First-principles data

crystal  space group  functional  mean density of states in a window of roughly ±0.2 eV centred on E$_{F}$ [states/eV per atom]  largest single-site spin moment (m$_{max}$) [Bohr magnetons]
Co$_{4}$MoTi  F-43m, #216  LDA  1.805  0.000